First-principles data

the gas-phase reaction SiCl3(O2CH) → SiCl3 + O2CH was studied in a collision-limit estimate on r²SCAN-D4//PBE0-D3(BJ) (remark: not checked against measurements), where its log10 of an upper bound on the high-pressure rate constant in s⁻¹ (200 °C) equals -28.4, its log10 of an upper bound on the high-pressure rate constant in s⁻¹ (300 °C) equals -20.1 and its log10 of an upper bound on the high-pressure rate constant in s⁻¹ (400 °C) equals -14.2.